Calculated properties

Calculations on Cu_i^0 in trigonal HfSn2Pt2S10 (space group P3m1, trigonal) (45-atom cell) with r2SCAN (remark: doubtful) yield a net spin magnetic moment per cell of 0.329 μ_B and a largest on-site spin moment of 0.026 μ_B.
With HISS, we obtain for Vac_V^0 in rhombohedral HfZrVS6 (space group R3, rhombohedral) (36-atom cell) a net spin magnetic moment per cell of 1 μ_B and a largest on-site spin moment of 0.509 μ_B.
Calculations on Zn_Ni (next to 1 Cr and 11 Ni) in tetragonal CrNi8 (space group I4/mmm, tetragonal) (1 in 24) with r2SCAN (remark: doubtful) yield a net spin magnetic moment per cell of 20.86 μ_B.
Calculations on Ga_Zn (12-fold site) in C14 TiZn2 (space group P6_3/mmc, hexagonal) (1 in 24) with r2SCAN (remark: doubtful) yield a net spin magnetic moment per cell of 16.27 μ_B.
Calculations on In_Se^0 (site 4 of 4) in trigonal In3Se2S (space group P3m1, trigonal) (48-atom cell) with r2SCAN+D3(BJ)-ATM (remark: doubtful: the moment doesn't fit the electron count, so bands are partly filled on this k-mesh) yield a net spin magnetic moment per cell of 0.556 μ_B and a largest on-site spin moment of 0.103 μ_B.
Calculations on a neutral Ga-on-P antisite in GaAl3PAs3 (space group Amm2) (64-atom cell) with PBEsol (remark: doubtful: the moment doesn't fit the electron count, so bands are partly filled on this k-mesh) yield a net spin magnetic moment per cell of 1.592 μ_B and a largest on-site spin moment of 0.205 μ_B.
Calculations on V_Al^0 in orthorhombic Cu2InAlO4 (space group Pmma, orthorhombic) (32-atom cell) with r2SCAN+D3(BJ)-ATM yield a net spin magnetic moment per cell of 3 μ_B and a largest on-site spin moment of 0.288 μ_B.
With v2-sregTM, we obtain for Ga substituting for Sn in MgSnN2 (space group I-42d) (1 in 8) (remark: doubtful) a net spin magnetic moment per cell of 0.407 μ_B and a largest on-site spin moment of 0.059 μ_B.
With DD-r2SCANH, we obtain for Br_S (site 2 of 4) in trigonal Hf3SnS4Se4 (space group P3m1, trigonal) (1 in 12) (remark: doubtful) a net spin magnetic moment per cell of 0.500 μ_B and a largest on-site spin moment of 0.112 μ_B.
Calculations on Au substituting for Si (6-fold site) in BaSi4O9 (space group P-6c2) (1 in 8) with r2SCAN yield a net spin magnetic moment per cell of 1 μ_B and a largest on-site spin moment of 0.414 μ_B.
With r2SCAN, we obtain for Ga_Sn in dolomite-type BaB2SnO6 (1 in 4) a net spin magnetic moment per cell of 0.999 μ_B and a largest on-site spin moment of 0.083 μ_B.
With r2SCAN, we obtain for Ge_Al in monoclinic BiAlB2O6 (space group C2, monoclinic) (1 in 4) (remark: doubtful: it relaxed to a cell whose proportions differ from the given one's by over 8%) a net spin magnetic moment per cell of 1 μ_B and a largest on-site spin moment of 0.186 μ_B.
Calculations on Si_P (next to 4 Al) in trigonal In3Al3P2As4 (space group P3m1, trigonal) (1 in 6) with HSE06 (remark: doubtful) yield a net spin magnetic moment per cell of 0.000 μ_B and a largest on-site spin moment of 0.061 μ_B.
Calculations on V_H^0 in hexagonal CaCdPH (space group P6_3mc, hexagonal) (32-atom cell) with PBEsol (remark: doubtful: the moment doesn't fit the electron count, so bands are partly filled on this k-mesh) yield a net spin magnetic moment per cell of 0.889 μ_B and a largest on-site spin moment of 0.092 μ_B.
With r2SCAN+D3(BJ), we obtain for V_Ti^0 in rhombohedral TiP2S6 (space group R3, rhombohedral) (36-atom cell) a net spin magnetic moment per cell of 4 μ_B and a largest on-site spin moment of 0.282 μ_B.
Calculations on Ag_Cu in monoclinic Mg5CuO6 (space group C2/m, monoclinic) (1 in 4) with PBEsol+SOC (remark: doubtful: a missing or small moment may come from starting with too little spin, or none) yield a net spin magnetic moment per cell of 2.07 μ_B.
Calculations on V_As^0 in monoclinic Al5P3As2 (space group C2, monoclinic) (30-atom cell) with mTASK yield a net spin magnetic moment per cell of 0.994 μ_B and a largest on-site spin moment of 0.070 μ_B.
With TM, we obtain for V_Cd^0 in tetragonal Cd2Hg5Te7 (space group I-4m2, tetragonal) (28-atom cell) (remark: doubtful: the moment doesn't fit the electron count, so bands are partly filled on this k-mesh) a net spin magnetic moment per cell of 0.587 μ_B and a largest on-site spin moment of 0.067 μ_B.
Calculations on Ag_Ge in orthorhombic zinc metagermanate (space group Pnma, orthorhombic) (1 in 8) with r2SCAN+D3(BJ) yield a net spin magnetic moment per cell of 1 μ_B and a largest on-site spin moment of 0.324 μ_B.
Calculations on a neutral Mn-on-Sc antisite in Sc2MnTeO8 (space group Cmmm) (24-atom cell) with LDA+U yield a net spin magnetic moment per cell of 10 μ_B and a largest on-site spin moment of 3.634 μ_B.
Calculations on Mn substituting for Cu in AgCu2PS4 (space group I-42m) (1 in 8) with PBEsol yield a net spin magnetic moment per cell of 4 μ_B and a largest on-site spin moment of 3.316 μ_B.
With r2SCAN+D3(BJ), we obtain for Au_In (site 1 of 2) in indium orthovanadate-I (1 in 4) a net spin magnetic moment per cell of 2 μ_B and a largest on-site spin moment of 0.909 μ_B.
With r2SCAN+D3(BJ), we obtain for Cu_Mg (site 2 of 2) in orthorhombic Mg3CdO4 (space group Pmn2_1, orthorhombic) (1 in 12) a net spin magnetic moment per cell of 1 μ_B and a largest on-site spin moment of 0.687 μ_B.
Calculations on Pb_In in rhombohedral indium trifluoride (space group R-3c, rhombohedral) (under -1.5% of biaxial strain in the (0001) plane, 1 in 8) with LDA yield a net spin magnetic moment per cell of 0.965 μ_B and a largest on-site spin moment of 0.194 μ_B.